Simulation summary

Within r2SCAN+rVV10, a gain peak (mostly the Si-H stretch of SiH bonded to two Cl and Ge) in the infrared difference spectrum (after less before, reacting groups only, field normal to the surface, 20 cm-1 line width) of the step SiH2Cl2(g) → SiHCl2* + H* (at neighbouring atoms of two dimers in one row (bare Ge and bare Ge)) on clean Si(001)-(2×1) surface (cell area 2.4 nm²) (remark: the product may have lower forms) is found to have a harmonic frequency of 2230 cm-1.
The band of the Mo-O stretch of O bonded to Mo and Ru (one mode per cell) at the reacting site after the step MoO2Cl2 → MoOCl2* + O* on uncovered (0001) face of ruthenium (cell area 1.0 nm²) was studied in r2SCAN+rVV10 (remark: such values missed their lab check in r2SCAN+rVV10; the product may have lower forms), where its harmonic frequency equals 801 cm-1.
The band of the symmetric Ge-H stretch of GeH3 bonded to Si (2 modes per cell) at the reacting site after the step Ge2H6(g) → GeH3* + GeH3* (at the two atoms of one dimer (bare Si and bare Si)) on otherwise H-covered Si0.25Ge0.75(001)-2×1 (2.5 nm² cell) was studied in r2SCAN+rVV10 (remark: the product may have lower forms), where its ω_harm (intensity-weighted mean) equals 2117 cm-1, its anharmonic wavenumber estimated from a Morse potential equals 2039 cm-1 and its harmonic frequency ω of the deuterated analog (D for H) equals 1500 cm-1.
Within r2SCAN+rVV10, the band of the antisymmetric C-H stretch of CH3 bonded to N (the 2nd highest in wavenumber of 3 such; one mode per cell) at the reacting site after the step N-H* + HfCp(NMe2)3 → N-Hf(C5H5)(NMe2)2* + HNMe2 on (0001)-oriented β-Si₃N₄ with 6.0 NH₂ and 6.0 NH surface species per nm² (cell area 1.5 nm²) (remark: such values missed their lab check in r2SCAN+rVV10; the product may have lower forms) is found to have a harmonic frequency of 3061 cm-1, an anharmonic wavenumber estimated from a Morse potential of 2921 cm-1 and a harmonic frequency ω of the deuterated analog (D for H) of 2263 cm-1.
gaseous GaClBr2 (name: dibromochlorogallium) was studied in ωB97X-D3(BJ), where its harmonic frequency 1 of 6 (lowest to highest) equals 86 cm-1, its harmonic frequency 2 of 6 (lowest to highest) equals 108 cm-1, its harmonic frequency 3 of 6 (lowest to highest) equals 124 cm-1, its harmonic frequency 4 of 6 (lowest to highest) equals 272 cm-1, its harmonic frequency 5 of 6 (lowest to highest) equals 371 cm-1 and its harmonic frequency 6 of 6 (lowest to highest) equals 460 cm-1.
The Si_{C}-Fᵢ associate in 4H-SiC (4H polytype, charge +1, Cs symmetry, local vibrational mode: the 2nd highest of 2, in a phonon gap) was studied in HSE06 at r2SCAN's lattice (remark: its lab check passed, but had no case like this), where its harmonic vibrational frequency equals 684 cm-1.
Within PBEsol at r2SCAN's lattice, the C_{O}-Hᵢ associate in c-In₂O₃ (charge +1, C1 symmetry, local vibrational mode: the 2nd highest of 6, a bend or wag of H across its bond to C) is found to have a harmonic vibrational frequency of 1189 cm-1.
The band of the Mo-C stretch of C bonded to Mo and O (mixed with the skeletal bend at C bonded to Mo and O; the higher in wavenumber of 2 such; one mode per cell) at the reacting site after the step Mo(CO)6 → Mo(CO)5* + CO on α-cristobalite SiO2(101) with 4.9 single silanols per nm² (1.6 nm² cell) was studied in r2SCAN+rVV10 (remark: such values missed their lab check in r2SCAN+rVV10; the product may have lower forms), where its harmonic frequency equals 485 cm-1 and its harmonic frequency ω of the deuterated analog (D for H) equals 485 cm-1.
Within PBEsol at r2SCAN's lattice, Be on Ga's site next to Cl on O's site in beta-Ga2O3 (C2/m) (charge 0, at a 4-fold site of Ga and a 3-fold site of O, Cs symmetry, local vibrational mode: the highest of 2) (remark: its lab check passed, but had no case like this) is found to have a harmonic vibrational frequency of 863 cm-1.
The band of the O-C stretch of CH3 bonded to O (mixed with the rock of CH3 bonded to O; the higher in wavenumber of 2 such; one mode per cell) at the reacting site after the step O-H* + Hf(OMe)4 → O-Hf(OMe)3* + MeOH on hydroxylated (0001) surface of α-Al₂O₃ at a bridging OH coverage of 15.3 nm⁻² (cell area 1.4 nm²) was studied in r2SCAN+rVV10 (remark: such values missed their lab check in r2SCAN+rVV10; the product may have lower forms), where its harmonic frequency equals 1192 cm-1 and its harmonic frequency ω of the deuterated analog (D for H) equals 1187 cm-1.
gaseous ZrH2Cl (name: chlorodihydridozirconium) was studied in ωB97X-D3(BJ) (remark: a structure keeps a stray imaginary mode), where its harmonic frequency 2 of 6 (lowest to highest) equals 339 cm-1, its harmonic frequency 3 of 6 (lowest to highest) equals 392 cm-1, its harmonic frequency 4 of 6 (lowest to highest) equals 661 cm-1, its harmonic frequency 5 of 6 (lowest to highest) equals 1630 cm-1 and its harmonic frequency 6 of 6 (lowest to highest) equals 1648 cm-1.
Within PBEsol at r2SCAN's lattice, the Al_{Hf}-N_{O} associate in monoclinic HfO₂ (charge +2, at a 3-fold site of O, C1 symmetry, local vibrational mode: the only one) (remark: its lab check passed, but had no case like this) is found to have a harmonic vibrational frequency of 980 cm-1.